r2SCAN+rVV10 predicts that single Al atom on freestanding 1T-ZrS2 monolayer with one S vacancy in the top S layer (remark: this method missed its lab check) has a maximum binding energy over all sites, relative to the free atom (positive = bound) of 2.83 eV, an energy at the penetration transition state, referenced to the free atom of -0.88 eV, an E_f at the lowest-energy site (μ_Al = bulk Al) of 0.91 eV, an energy change on moving one Al atom from the bulk to the transition state for crossing the sheet of 2.86 eV, a most favourable site energy, adatom on the perfect sheet taken as zero of -0.33 eV and a saddle-point energy for permeation through the sheet, relative to an adatom on the pristine sheet of 1.62 eV.